First-principles data

formula  case  theory  remark  mean pre-modification ICOHP of the unbroken back bonds to Hf for a lifted surface O atom that binds 1 added H [eV]  average ICOHP of the intact O–Hf back bonds after modification for a lifted surface O atom bonded to 1 added H [eV]
initially bare amorphous HfO2, after adsorbing 10.0 HCl per nm²  1.20 nm² cell  r2SCAN+rVV10  a rebuilt layer, which a real surface needn't reach; from a provisional projection; one patch of a glass that a learned potential made  -4.57  -4.69